DFT results

Within r2SCAN+rVV10, Bi₇Pd₁₂Ba₂ [P3̄] (remark: with most of the surface rearranged) is found to have an elongation ratio of the Wulff shape of 1.19, an ECS flatness of 1, a fractional area of the dominant set of symmetry-equivalent faces on the Wulff polyhedron of 55 %, a weighted surface energy of the Wulff shape of 0.81 J/m^2, an energy of formation of a 5 nm nanocrystal of -0.290 eV per atom and a Wulff crystal sphericity of 0.92.

Within r2SCAN+rVV10, Nb2InB [P63/mmc] is found to have an elongation ratio of the Wulff shape of 1, an ECS flatness of 1.04, a fractional area of the dominant set of symmetry-equivalent faces on the Wulff polyhedron of 38 %, a weighted surface energy of the Wulff shape of 2.424 J/m^2, an energy of formation of a 5 nm nanocrystal of -0.162 eV per atom and a Wulff crystal sphericity of 0.93.

Within r2SCAN+rVV10, SnTe3 [P21/m] is found to have an elongation ratio of the Wulff shape of 1.22, an ECS flatness of 1.065, a fractional area of the dominant set of symmetry-equivalent faces on the Wulff polyhedron of 21 %, a weighted surface energy of the Wulff shape of 0.30 J/m^2, an energy of formation of a 5 nm nanocrystal of 0.003 eV per atom and a Wulff crystal sphericity of 0.94.

nickel niobate [P1̄] was studied in r2SCAN+U, where its elongation ratio of the Wulff shape equals 1.13, its ECS flatness equals 1.1, its fractional area of the dominant set of symmetry-equivalent faces on the Wulff polyhedron equals 15 %, its weighted surface energy of the Wulff shape equals 0.86 J/m^2, its energy of formation of a 5 nm nanocrystal equals -2.485 eV per atom and its Wulff crystal sphericity equals 0.93.

Within r2SCAN, Ti9C2O4 [P-3c1] is found to have an elongation ratio of the Wulff shape of 1.09, an ECS flatness of 1, a fractional area of the dominant set of symmetry-equivalent faces on the Wulff polyhedron of 41.5 %, a weighted surface energy of the Wulff shape of 2.04 J/m^2, an energy of formation of a 5 nm nanocrystal of -1.629 eV per atom and a Wulff crystal sphericity of 0.96.

Within r2SCAN, orthorhombic perovskite strontium hafnate [Pnma] is found to have an elongation ratio of the Wulff shape of 1.01, an ECS flatness of 1.01, a fractional area of the dominant set of symmetry-equivalent faces on the Wulff polyhedron of 38 %, a weighted surface energy of the Wulff shape of 1.39 J/m^2, an energy of formation of a 5 nm nanocrystal of -3.500 eV per atom and a Wulff crystal sphericity of 0.94.

Bi₆In₂Sr₅ [Pbam] was studied in r2SCAN+rVV10, where its elongation ratio of the Wulff shape equals 1.1, its ECS flatness equals 1.3, its fractional area of the dominant set of symmetry-equivalent faces on the Wulff polyhedron equals 35 %, its weighted surface energy of the Wulff shape equals 0.604 J/m^2, its energy of formation of a 5 nm nanocrystal equals -0.687 eV per atom and its Wulff crystal sphericity equals 0.93.

Within r2SCAN+rVV10, Mn₂B₃ [Cmcm] is found to have an elongation ratio of the Wulff shape of 1.08, an ECS flatness of 1.06, a weighted surface energy of the Wulff shape of 2.39 J/m^2, an energy of formation of a 5 nm nanocrystal of -0.218 eV per atom and a Wulff crystal sphericity of 0.91.